Calculated properties

compound & symmetry & case & theory & remark & result \\
\hline
α-Al2O3 & R-3c & P on Al's site, net spin 1 μB at charge -3 and 0 μB at charge -4 & HSE06 & one charge is never the lowest (negative U); an unsure charge correction; such values missed their lab check & luminescence band width at 0 K for capture of a hole by the defect with charge -4 0.68 eV \\
4H-SiC & P6$_3$mc & mercury atom occupying a silicon lattice site (Hg$_{\mathrm{Si}}$), Si(h) site, total magnetization 3 μ_B (q = +1) and 2 μ_B (q = 0) & r2SCAN & such values missed their lab check & emission linewidth at 0 K for electron capture by the +1 charge state 0.30 eV \\
diamond cubic Si & Fd-3m & monovacancy complexed with an interstitial oxygen atom (v$_{\mathrm{Si}}$–O$_{\mathrm{i}}$), net spin moment: 0 μB for charge 0, 1 μB for charge -1 & HISS & a lower electronic state was found; such values missed their lab check & emission linewidth at 0 K for electron capture by the 0 charge state 0.14 eV; luminescence band width at 0 K for capture of a hole by the defect with charge -1 0.11 eV \\
wurtzite GaN & - & native nitrogen interstitial (N$_{\mathrm{i}}$), net spin moment: 1 μB for charge +2, 2 μB for charge +1 & DD-r²SCAN & such values missed their lab check & emission linewidth at 0 K for electron capture by the +2 charge state 0.54 eV \\
monoclinic HfO$_2$ & P2$_1$/c & interstitial hydrogen atom (H$_{\mathrm{i}}$), net spin moment: 1 μB for charge 0, 0 μB for charge -1 & DD-r²SCAN & one charge is never the lowest (negative U); such values missed their lab check & emission linewidth at 0 K for electron capture by the 0 charge state 0.61 eV \\
β-Si$_3$N$_4$ & - & native nitrogen interstitial (N$_{\mathrm{i}}$), total magnetic moment 1 μB for q = 0 and 0 μB for q = -1, metastable configuration at q = -1 & HISS & such values missed their lab check & emission linewidth at 0 K for electron capture by the 0 charge state 0.72 eV; luminescence band width at 0 K for capture of a hole by the defect with charge -1 0.73 eV \\
alpha-quartz SiO$_2$ & P3$_2$21 & interstitial nitrogen atom (N$_{\mathrm{i}}$), net spin moment: 1 μB for charge 0, 0 μB for charge -1 & r2SCAN & such values missed their lab check & luminescence band width at 0 K for capture of a hole by the defect with charge -1 0.59 eV \\
α-Ge & - & substitutional platinum impurity (Pt$_{\mathrm{Ge}}$), net spin moment: 1 μB for charge +1, 0 μB for charge 0 & HSE06 & the spin is unsure; such values missed their lab check & emission linewidth at 0 K for electron capture by the +1 charge state 0.09 eV \\